Task: estimate the optB88-vdW//rev-vdW-DF2 result for the reaction Si2Cl6* → SiCl2SiCl3* + Cl* on Si-terminated tetragonal MoSi2(112) precovered with 16.9 Si per nm² (1.24 nm² cell) (remark: the same calculation in rev-vdW-DF2 missed its lab check on clean surfaces' barriers; the surface itself rearranges; the layer rearranges into a lower form than its reference; the layer has a lower arrangement that the search missed; counts from the reactant's rearranged layer; DFT didn't follow the whole path).
Answer: activation energy from the adsorbed reactant 0.25 eV

Task: estimate the DFT (PBEsol) result for the band of the O-H stretch of OH bonded to two Hf (the lower in wavenumber of 2 such; one mode per cell) at the reacting site after the step O-H* + O-MoO2Cl* → (O)2MoO2* + HCl (earlier: MoO2Cl2 binds at O-H and loses Cl as HCl) on hydroxylated m-HfO2(001) surface at a bridging OH coverage of 7.6 nm⁻² (cell area 1.1 nm²) (remark: not checked against measurements; the product may have lower forms; rough, from few k-points).
Answer: IR band intensity per simulation cell (sum over both field directions parallel to the surface) 47 km/mol

Task: estimate the ωB97M-V/SMD//B3LYP-D4 with 12 explicit outer waters result for [Sn(C6H4O2)(OH)3(H2O)]− in water (octahedral, singlet, ligand bound by 2 phenolic O; ligand, in any protonation state: catecholate).
Answer: intrinsic atomic orbital charge summed over the explicit outer waters -0.35 e

Task: estimate the DD-PBE0 on HSE06 geometries result for the point defect Ca_{Al} in α-Al2O3 (space group R-3c, rhombohedral) (charge +1, spin 1, about C1 symmetry, nucleus: O with 3 Al at 1.86 to 1.95 Å, 1 O at 2.14 Å and 1 Ca at 2.16 Å, 2.14 Å from the atom with the most spin).
Answer: ¹⁷O isotropic hyperfine coupling constant -35.9 MHz, anisotropic part b of the ¹⁷O hyperfine interaction (A∥ = a_iso + 2b) -36.9 MHz, nuclear quadrupole coupling constant of ¹⁷O -6.99 MHz and Voronoi spin population of the atom 0.439 electrons